| Formula | System | Functional | Remark | Result |
|---|---|---|---|---|
| antiparallel bilayer of MoSi2N4 with its upper layer shifted 1/6 of the cell's long diagonal from AbBcBbA AcCbCcA stacking | sites lettered from the bottom, anions in capitals, AbBcBbA BaAcAaB is at 1/3 | r2SCAN+rVV10 | not checked against measurements | energy relative to AbBcBbA BaAcAaB stacking 51.88 meV per unit cell; interlayer spacing between the facing atomic planes 3.219 Å |
| antiparallel bilayer of WSi2N4 on MoSi2N4 in AbBcBbA CbBaBbC stacking | stacking sequence read from the bottom up, capital letters denote anions, lattice-matched by strain | DFT-LDA | not checked against measurements | energy relative to AbBcBbA BaAcAaB stacking 39.57 meV per unit cell; interlayer spacing between the facing atomic planes 3.180 Å; electrostatic potential step (vacuum above minus below) 1.1 mV; interlayer shear mode of rigid layers 6.2 cm-1; interlayer breathing mode of rigid layers 21.8 cm-1 |